{"compound": "Cu2NiTiO4", "space_group": "C2/c", "method": "r2SCAN+U", "shear modulus μ [GPa]": 51, "Young's modulus [GPa]": 137}
{"compound": "Zr2MoTc3", "space_group": "Cmcm", "method": "DFT-r2SCAN", "shear modulus μ [GPa]": 41.8, "Young's modulus [GPa]": 118}
{"compound": "CoAl5(BO3)6", "space_group": "P21/c", "method": "DFT-r2SCAN", "shear modulus μ [GPa]": 154, "Young's modulus [GPa]": 378}
{"compound": "Ca6Ta7N14", "space_group": "R-3", "method": "DFT-r2SCAN", "shear modulus μ [GPa]": 141, "Young's modulus [GPa]": 344}
{"compound": "Mg8Ni3Mn2O13", "space_group": "P-1", "method": "r2SCAN+U", "shear modulus μ [GPa]": 115, "Young's modulus [GPa]": 283}
{"compound": "Be3P2", "space_group": "P213", "method": "r2SCAN+rVV10", "shear modulus μ [GPa]": 59, "Young's modulus [GPa]": 146}
{"compound": "PaAu2Sn", "space_group": "P63/mmc", "method": "DFT-r2SCAN", "shear modulus μ [GPa]": 30, "Young's modulus [GPa]": 83}
{"compound": "Zn2SnAs2I2", "space_group": "P-4m2", "method": "r2SCAN+rVV10", "shear modulus μ [GPa]": 16, "Young's modulus [GPa]": 41}
{"compound": "CdIr3O8", "space_group": "Cmmm", "method": "DFT-r2SCAN", "shear modulus μ [GPa]": 83, "Young's modulus [GPa]": 222}
{"compound": "CsHgSbTe3", "space_group": "Pmn21", "method": "DFT-r2SCAN", "shear modulus μ [GPa]": 6, "Young's modulus [GPa]": 16}
{"compound": "ordered Hg0.5Cd0.25Zn0.25S", "space_group": "Pmn21", "method": "r2SCAN+rVV10", "shear modulus μ [GPa]": 18, "Young's modulus [GPa]": 49}
{"compound": "Au7InGa3Rh3O14", "space_group": "P-3", "method": "DFT-r2SCAN", "shear modulus μ [GPa]": 50, "Young's modulus [GPa]": 137}
{"compound": "Ta2Zn3Al14Ge", "space_group": "R-3m", "method": "DFT-r2SCAN", "shear modulus μ [GPa]": 35, "Young's modulus [GPa]": 94}
{"compound": "Hf3O2S4", "space_group": "C2/m", "method": "r2SCAN+rVV10", "shear modulus μ [GPa]": 36, "Young's modulus [GPa]": 95}
{"compound": "Sc3SiC3", "space_group": "P63mc", "method": "DFT-r2SCAN", "shear modulus μ [GPa]": 72, "Young's modulus [GPa]": 185}
{"compound": "TlBiTe2", "space_group": "R-3m", "method": "r2SCAN+rVV10", "shear modulus μ [GPa]": 20.5, "Young's modulus [GPa]": 51.4}
{"compound": "Zr2V2C3", "space_group": "C2/m", "method": "DFT-r2SCAN", "shear modulus μ [GPa]": 135, "Young's modulus [GPa]": 332}
{"compound": "CuScO2", "space_group": "Pna21", "method": "DFT-r2SCAN", "shear modulus μ [GPa]": 25, "Young's modulus [GPa]": 68}
{"compound": "Co3Ni3CuSi14", "space_group": "R3", "method": "DFT-r2SCAN", "shear modulus μ [GPa]": 84, "Young's modulus [GPa]": 218}
{"compound": "Dy4MgAl3B16", "space_group": "Pmm2", "method": "DFT-r2SCAN", "shear modulus μ [GPa]": 159, "Young's modulus [GPa]": 369}
{"compound": "Cd3InS4", "space_group": "I-42m", "method": "DFT-PBEsol", "shear modulus μ [GPa]": 11, "Young's modulus [GPa]": 30}
{"compound": "RbH", "space_group": "P63/mmc", "method": "DFT-r2SCAN", "shear modulus μ [GPa]": 8, "Young's modulus [GPa]": 20}
{"compound": "Ti2VW", "space_group": "F-43m", "method": "DFT-r2SCAN", "shear modulus μ [GPa]": 35, "Young's modulus [GPa]": 98}
{"compound": "ErNi6Si4", "space_group": "P-6m2", "method": "DFT-r2SCAN", "shear modulus μ [GPa]": 80, "Young's modulus [GPa]": 210}